r2SCAN gives tetragonal BaTiO3 in P4mm (tetragonal perovskite structure, in shear on (010) along [101], other stresses relaxed) (remark: in r2SCAN the structure is unstable, or nearly so, even before it's strained; the structure may change to another form before the highest stress) a strain perpendicular to the slip plane at a shear strain of 31.5% of 33.2 %, a strain perpendicular to the slip plane at a shear strain of 35% of 35.7 % and a strain perpendicular to the slip plane at a shear strain of 35.9% of 36.4 %. r2SCAN predicts that tetragonal IrO2 in P4_2/mnm (rutile-type structure, in shear on (001) along [010], other stresses relaxed) (remark: run without spin, though a magnetic state lies lower at the highest stress) has a strain perpendicular to the slip plane at a shear strain of 21% of -0.7 %, a strain perpendicular to the slip plane at a shear strain of 24.5% of -0.8 %, a strain perpendicular to the slip plane at a shear strain of 28% of -1.0 %, a strain perpendicular to the slip plane at a shear strain of 31.5% of -1.3 %, a strain perpendicular to the slip plane at a shear strain of 35% of -1.8 % and a strain perpendicular to the slip plane at a shear strain of 35.9% of -2.0 %. r2SCAN gives orthorhombic HfO2 in Pca2_1 (polar orthorhombic structure, axes b < c < a, in shear on (110) along [001], other stresses relaxed) a strain perpendicular to the slip plane at a shear strain of 9.2% of 0.4 %. r2SCAN gives an ordered alloy with S on 1 of 16 Ge sites in Ge in Fd-3m (neutral Ge15S cell of symmetry F-43m, in shear on (111) along [11-2], other stresses relaxed) a strain perpendicular to the slip plane at a shear strain of 1.4% of 0.0 %, a strain perpendicular to the slip plane at a shear strain of 3.5% of 0.1 %, a strain perpendicular to the slip plane at a shear strain of 7% of 0.3 %, a strain perpendicular to the slip plane at a shear strain of 10.5% of 0.5 %, a strain perpendicular to the slip plane at a shear strain of 14% of 0.8 % and a strain perpendicular to the slip plane at a shear strain of 17.5% of 0.9 %. r2SCAN gives BP in F-43m (in shear on (111) along [-1-12], other stresses relaxed) a strain perpendicular to the slip plane at a shear strain of 21% of 2.2 %, a strain perpendicular to the slip plane at a shear strain of 24.5% of 2.9 %, a strain perpendicular to the slip plane at a shear strain of 26.2% of 3.4 %, a strain perpendicular to the slip plane at a shear strain of 28% of 3.7 % and a strain perpendicular to the slip plane at a shear strain of 31.5% of 5.3 %.